First-principles data

At the DFT-HSE06 level, MgMn3SeSTe2 in Cm shows a calculated density of 4.058 g/cm3, a mean distance to the closest neighbouring atom of 2.569 Å, an a-axis lattice constant of 14.31 Å, a unit cell dimension b of 4.319 Å, a lattice parameter c of 7.482 Å and a cell angle beta (conventional cell) of 100.5 degrees.

At the DFT-r2SCAN level, the Co-Cu-Al compound CoCu2Al4 in Cmmm shows a calculated density of 5.162 g/cm3, a mean distance to the closest neighbouring atom of 2.469 Å, an a-axis lattice constant of 5.982 Å, a unit cell dimension b of 7.923 Å, a lattice parameter c of 3.990 Å and a ⟨d⟩ from the Co site to its 12 NNs of 2.591 Å.

According to DFT-r2SCAN, Sc3TlO (scandium thallium oxide) in Pm-3m has a calculated density of 6.725 g/cm3, a mean distance to the closest neighbouring atom of 2.406 Å, an a-axis lattice constant of 4.443 Å and a ⟨d⟩ from the Tl site to its 12 NNs of 3.142 Å.

According to DFT-r2SCAN, ordered ZnS0.5Se0.5 in I41/amd has a calculated density of 5.733 g/cm3, a mean distance to the closest neighbouring atom of 2.521 Å, an a-axis lattice constant of 5.195 Å, a lattice parameter c of 10.38 Å and a ⟨d⟩ from the Zn site to its 6 NNs of 2.598 Å.

At the DFT-r2SCAN level, CaBi2GeO6 in R3 shows a calculated density of 7.656 g/cm3, a mean distance to the closest neighbouring atom of 2.033 Å, an a-axis lattice constant of 5.734 Å, a lattice parameter c of 14.32 Å and a ⟨d⟩ from the Ge site to its 3 NNs of 1.892 Å.

At the DFT-r2SCAN level, ordered PtGe0.5Si0.5 in Pmc21 shows a calculated density of 12.91 g/cm3, a mean distance to the closest neighbouring atom of 2.431 Å, an a-axis lattice constant of 3.669 Å, a unit cell dimension b of 6.037 Å, a lattice parameter c of 5.703 Å and a ⟨d⟩ from the Pt site to its 10 NNs of 2.719 Å.

According to DFT-r2SCAN, ordered CdS0.375Se0.5Te0.125 in P4/mmm has a calculated density of 6.543 g/cm3, a mean distance to the closest neighbouring atom of 2.747 Å, an a-axis lattice constant of 4.017 Å, a lattice parameter c of 22.63 Å and a ⟨d⟩ from the Cd site to its 6 NNs of 2.837 Å.

According to DFT-r2SCAN, Cu3CdHfO6 (copper cadmium hafnium oxide) in R3m has a calculated density of 6.742 g/cm3, a mean distance to the closest neighbouring atom of 1.935 Å, an a-axis lattice constant of 3.433 Å, a lattice parameter c of 41.82 Å and an average first-shell bond length around the Cu site of 2.009 Å.

At the DFT-HSE06 level, Sr2ZrPtO6 in I4/m shows a calculated density of 7.122 g/cm3, a mean distance to the closest neighbouring atom of 2.128 Å, an a-axis lattice constant of 5.664 Å, a lattice parameter c of 8.105 Å and a ⟨d⟩ from the Zr site to its 6 NNs of 2.061 Å.

According to DFT-r2SCAN, the Pd-Co-Pt-Ni compound Pd3CoPtNi7 in Pmm2 has a calculated density of 11.12 g/cm3, a mean distance to the closest neighbouring atom of 2.551 Å, an a-axis lattice constant of 3.663 Å, a unit cell dimension b of 3.714 Å, a lattice parameter c of 10.80 Å and a ⟨d⟩ from the Pd site to its 12 NNs of 2.587 Å.

At the DFT-r2SCAN level, SnCuO2 in P21/m shows a calculated density of 6.802 g/cm3, a mean distance to the closest neighbouring atom of 1.976 Å, an a-axis lattice constant of 4.564 Å, a unit cell dimension b of 3.311 Å, a lattice parameter c of 6.966 Å and a cell angle beta (conventional cell) of 96.30 degrees.

At the r2SCAN+D3(BJ) level, ordered MoPtS2.5Te1.5 in P3m1 shows a calculated density of 7.481 g/cm3, a mean distance to the closest neighbouring atom of 2.496 Å, an a-axis lattice constant of 3.404 Å, a lattice parameter c of 24.89 Å and an average first-shell bond length around the Pt site of 2.415 Å.

At the DFT-r2SCAN level, Au3Cu4Si (gold copper silicide) in P4/mmm shows a calculated density of 12.88 g/cm3, a mean distance to the closest neighbouring atom of 2.633 Å and a shortest center-to-vertex distance in the Cu coordination polyhedron of 2.513 Å.

According to DFT-PBEsol, the Co-Ag compound CoAg7 in Fm-3m (remark: not the ground state) has a calculated density of 10.55 g/cm3, a mean distance to the closest neighbouring atom of 2.829 Å, an a-axis lattice constant of 8.002 Å and a ⟨d⟩ from the Ag site to its 12 NNs of 2.829 Å.

According to r2SCAN+D3(BJ), P2S3 in P21/m has a calculated density of 2.619 g/cm3, a mean distance to the closest neighbouring atom of 2.176 Å, an a-axis lattice constant of 7.340 Å, a unit cell dimension b of 3.460 Å, a lattice parameter c of 7.894 Å and a cell angle beta (conventional cell) of 90.40 degrees.

At the DFT-r2SCAN level, the Nb-W compound Nb4W5 in C2/m shows a calculated density of 14.23 g/cm3, a mean distance to the closest neighbouring atom of 2.757 Å, an a-axis lattice constant of 9.712 Å, a unit cell dimension b of 4.550 Å, a lattice parameter c of 8.359 Å and a cell angle beta (conventional cell) of 125.4 degrees.

At the DFT-r2SCAN level, MgHfO3 in R-3 shows a calculated density of 7.338 g/cm3, a mean distance to the closest neighbouring atom of 2.027 Å, an a-axis lattice constant of 5.286 Å, a lattice parameter c of 14.07 Å and a ⟨d⟩ from the Mg site to its 6 NNs of 2.130 Å.

At the DFT-r2SCAN level, PtNi7Si8 (platinum nickel silicide) in Cm shows a calculated density of 6.992 g/cm3, a mean distance to the closest neighbouring atom of 2.282 Å, an a-axis lattice constant of 11.31 Å, a unit cell dimension b of 6.689 Å, a lattice parameter c of 5.213 Å and a cell angle beta (conventional cell) of 90.11 degrees.

At the DFT-PBEsol level, HgAsSb in P3m1 shows a calculated density of 8.899 g/cm3, a mean distance to the closest neighbouring atom of 2.820 Å, an a-axis lattice constant of 3.969 Å, a lattice parameter c of 5.434 Å and a ⟨d⟩ from the Sb site to its 3 NNs of 2.762 Å.

According to DFT-HSE06, AgNbWO6 (silver niobium tungsten oxide) in P-421m has a calculated density of 6.873 g/cm3, a mean distance to the closest neighbouring atom of 1.908 Å, an a-axis lattice constant of 4.722 Å, a lattice parameter c of 10.42 Å and a ⟨d⟩ from the Ag site to its 6 NNs of 2.569 Å.

In the lab, InSeBr (CdCl2 type, R-3m) shows a density of 5.11 g/cm³ (experimental density, not X-ray). At the r2SCAN+D3(BJ) level, InSeBr in P21/m shows a calculated density of 5.342 g/cm3, a mean distance to the closest neighbouring atom of 2.672 Å, an a-axis lattice constant of 6.310 Å, a unit cell dimension b of 4.015 Å, a lattice parameter c of 6.720 Å and a cell angle beta (conventional cell) of 92.14 degrees.

At the DFT-PBEsol level, the V-Ir-Zn compound VIr2Zn in P4/mmm shows a calculated density of 15.36 g/cm3, a mean distance to the closest neighbouring atom of 2.609 Å, an a-axis lattice constant of 2.793 Å, a lattice parameter c of 6.942 Å and a ⟨d⟩ from the V site to its 12 NNs of 2.657 Å.

According to DFT-r2SCAN, PbMgS2 (lead magnesium sulfide) in Pmmn has a calculated density of 5.322 g/cm3, a mean distance to the closest neighbouring atom of 2.570 Å, an a-axis lattice constant of 3.990 Å, a unit cell dimension b of 4.915 Å, a lattice parameter c of 9.407 Å and a ⟨d⟩ from the Pb site to its 7 NNs of 3.127 Å.

At the DFT-PBEsol level, the Lu-Au compound LuAu4 in C2/m shows a calculated density of 17.75 g/cm3, a mean distance to the closest neighbouring atom of 2.926 Å, an a-axis lattice constant of 9.381 Å, a unit cell dimension b of 4.093 Å, a lattice parameter c of 6.630 Å and a cell angle beta (conventional cell) of 135.0 degrees.

According to DFT-r2SCAN, AsAuF6 in Fm-3m has a calculated density of 4.300 g/cm3, a mean distance to the closest neighbouring atom of 1.841 Å, an a-axis lattice constant of 8.416 Å and a ⟨d⟩ from the As site to its 6 NNs of 1.754 Å.

At the DFT-PBEsol level, the Hf-Ta-Ti-Mn compound Hf4Ta4Ti7Mn in P-43m shows a calculated density of 10.85 g/cm3, a mean distance to the closest neighbouring atom of 2.756 Å, an a-axis lattice constant of 6.540 Å and a ⟨d⟩ from the Ti site to its 8 NNs of 2.857 Å.

At the DFT-r2SCAN level, MgAl2HfO6 in R3 shows a calculated density of 6.064 g/cm3, a mean distance to the closest neighbouring atom of 1.902 Å, an a-axis lattice constant of 5.023 Å, a lattice parameter c of 13.26 Å and a ⟨d⟩ from the Hf site to its 6 NNs of 2.086 Å.

According to DFT-r2SCAN, La4PtSeS2 in Cmmm has a calculated density of 6.809 g/cm3 and a mean distance to the closest neighbouring atom of 2.958 Å.

At the DFT-r2SCAN level, Zr5Se4 (zirconium selenide) in I4/m shows a calculated density of 6.406 g/cm3, a mean distance to the closest neighbouring atom of 2.775 Å, an a-axis lattice constant of 10.46 Å, a lattice parameter c of 3.662 Å and an average first-shell bond length around the Zr site of 3.122 Å.

According to DFT-HSE06, MgSnCl6 in P312 has a calculated density of 3.139 g/cm3, a mean distance to the closest neighbouring atom of 2.465 Å, an a-axis lattice constant of 6.171 Å, a lattice parameter c of 5.707 Å and a ⟨d⟩ from the Cl site to its 2 NNs of 2.499 Å.

According to DFT-HSE06, Ca2BiInS5 in Cmc21 has a calculated density of 4.416 g/cm3, a mean distance to the closest neighbouring atom of 2.626 Å, an a-axis lattice constant of 3.967 Å, a unit cell dimension b of 17.45 Å, a lattice parameter c of 12.26 Å and a ⟨d⟩ from the Ca site to its 8 NNs of 3.083 Å.

At the DFT-r2SCAN level, the Ni-Cu-Sn compound Ni2CuSn in P4/mmm shows a calculated density of 9.580 g/cm3, a mean distance to the closest neighbouring atom of 2.618 Å, an a-axis lattice constant of 3.793 Å, a lattice parameter c of 3.609 Å and a minimum pair distance r_min around Sn sites of 2.618 Å.